r2SCANh predicts that Ag₇Cd₁₆Ga₈InS₃₂ (Cm, #8) has a magnetic moment per atom of 0.00 Bohr magnetons per atom.
DFT-r2SCAN gives BaMgO₅Tb₂ (Pnma, #62) (remark: 4f moments left out) a magnetic moment per atom of 0.00 Bohr magnetons per atom.
DFT-r2SCAN gives anti-Ruddlesden-Popper OP₂Sr₄ a magnetic moment per atom of 0.00 Bohr magnetons per atom.
r2SCAN+rVV10 predicts that Al₂Pt₅Zn (Cmmm, #65) has a magnetic moment per atom of 0.00 Bohr magnetons per atom.
DFT-r2SCAN gives AgSc₂Zn₁₆ (R3m, #160) a magnetic moment per atom of 0.00 Bohr magnetons per atom.
DFT-r2SCAN predicts that MgCoGa2 (Cmcm) has a magnetic moment per atom of 0.00 Bohr magnetons per atom.
DFT-r2SCAN predicts that Nd₆₃Sr (Fm3̄m, #225) (remark: 4f moments left out) has a magnetic moment per atom of 0.00 Bohr magnetons per atom.
DFT-r2SCAN gives DyGa2 (P6/mmm) (remark: 4f moments left out) a magnetic moment per atom of 0.00 Bohr magnetons per atom.
DFT-HSE06 predicts that BaYCuSe3 (Cmcm) has a magnetic moment per atom of 0.00 Bohr magnetons per atom.
DFT-HSE06 gives spinel cobalt orthogermanate (remark: the magnetic order is undecided) a magnetic moment per atom of 0.86 Bohr magnetons per atom.
DFT-r2SCAN gives HgIn4As4Se (R3m) a magnetic moment per atom of 0.00 Bohr magnetons per atom.
r2SCAN+rVV10 predicts that Mg3ZnS4 (P-43m) has a magnetic moment per atom of 0.00 Bohr magnetons per atom.
DFT-r2SCAN predicts that Bi₈O₂₇Rh₈ (R3m, #160) has a magnetic moment per atom of 0.00 Bohr magnetons per atom.
DFT-r2SCAN predicts that HfMo₂ (P6₃/mmc, #194) has a magnetic moment per atom of 0.00 Bohr magnetons per atom.
r2SCAN+rVV10 predicts that InSc₂Te (P6₃/mmc, #194) has a magnetic moment per atom of 0.00 Bohr magnetons per atom.
DFT-HSE06 gives melilite-type Ba₂MnO₇Si₂ a magnetic moment per atom of 0.00 Bohr magnetons per atom.